Computed values

## MoF6 on the (111) face of fluorinated bixbyite In2O3 with 3.4 bridging F/nm², non-dissociative adsorption, θ = 0.56 nm⁻²
r2SCAN+rVV10 results
remark: at best metastable, as a reacted form is lower in r2SCAN+rVV10; a bond of the surface opens
shortest bond from adsorbate F to surface In: 2.12 Å
shortest bond from adsorbate Mo to surface O: 1.85 Å
largest change in Mo-F bond length on adsorption: 0.224 Å